{"formula": "Ba3Sc2Bi4", "sg": "C2/m", "case": "(010) surface, 7.4 Å film", "xc": "PET-OMat-S (machine-learned potential)", "surface energy [J/m2]": 0.56}
{"formula": "(110) Mg2V2O7 surface", "sg": "C2/m", "case": "10.1 Å thin film", "xc": "r2SCAN+D3(BJ)", "surface energy [J/m2]": 0.81}
{"formula": "half-Heusler LuPtSb", "sg": "F-43m", "case": "(110) surface, 11.4 Å film", "xc": "GGA-PBEsol", "surface energy [J/m2]": 1.36}
{"formula": "(100) NaLi2CrO4 surface", "sg": "I-42m", "case": "7.5 Å thin film", "xc": "WC", "remark": "doubtful: it includes the strain energy of another functional's geometry", "surface energy [J/m2]": 0.76}
{"formula": "Sr4Mg3Zn2", "sg": "C2/m", "case": "(110) surface, 17.0 Å film", "xc": "r²SCAN", "surface energy [J/m2]": 0.67}
{"formula": "(100) TiNbO4 surface", "sg": "Pmma", "case": "7.8 Å thin film", "xc": "N12", "remark": "doubtful: it includes the strain energy of another functional's geometry", "surface energy [J/m2]": 0.49}
{"formula": "(110) MnRu5Al4 surface", "sg": "P4/mmm", "case": "6.3 Å thin film", "xc": "GGA-PBEsol", "surface energy [J/m2]": 2.59}
{"formula": "(10-10) CaPt2 surface", "sg": "P63/mmc", "case": "9.3 Å thin film", "xc": "GGA-PBEsol", "surface energy [J/m2]": 1.44}
{"formula": "(110) YAuAgIn surface", "sg": "F-43m", "case": "9.7 Å thin film", "xc": "HSE", "remark": "doubtful: it includes the strain energy of another functional's geometry", "surface energy [J/m2]": 1.02}
{"formula": "(10-10) Sc4Ni2ZnGa surface", "sg": "R-3m", "case": "3.9 Å thin film", "xc": "PET-OMat-S (machine-learned potential)", "surface energy [J/m2]": 1.29}
{"formula": "(100) HfTi2N surface", "sg": "Cmmm", "case": "9.1 Å thin film", "xc": "r²SCAN", "surface energy [J/m2]": 2.06}
{"formula": "RbAgO2", "sg": "C2/c", "case": "(100) surface, 13.1 Å film", "xc": "r2SCAN+D3(BJ)", "surface energy [J/m2]": 0.56}